SiH2I–I bond-breaking step SiH2I2* → SiH2I* + I* on Si-terminated t-MoSi2(112) with 1.8 C6H6 nm⁻² preadsorbed, 1.65 nm² of surface per periodic cell | rev-vdW-DF2 | TS Si···I distance (bond cleavage): 2.60 Å | rigid-slab imaginary frequency at the first-order saddle point, given as a positive number: 101 1/cm | Q_ads^TS (Bader, net): -0.11 e | ZPE correction to E_a,fwd: -0.02 eV
the reaction SiClI* → SiCl* + I* on Co/Si-terminated CoSi2(110) | rev-vdW-DF2 | TS Si···I distance (bond cleavage): 3.34 Å | rigid-slab imaginary frequency at the first-order saddle point, given as a positive number: 39 1/cm | Q_ads^TS (Bader, net): -0.31 e | ZPE correction to E_a,fwd: -0.01 eV